Simulation summary

clean monoclinic HfO2(001) slab, surface Hf atom (bonded to 4 O, and to N of the adsorbate; 0.6 Å below the adsorbate-free surface's top heavy atom) beside intact adsorbed SiMe3(NMe2), surface coverage 0.95 nm⁻² / r2SCAN ΔSCF on r2SCAN+rVV10 geometries (remark: its lab check passed, but had no case like this; the surface is metastable, as it has a lower form; its calibration, in a metal, may not carry over; a bond of the surface opens; less sure for a transition metal in a compound) / core-level Hf 4f7/2 binding energy (from the vacuum level of the adsorbate-free surface, calibrated to one measured line): 22.15 eV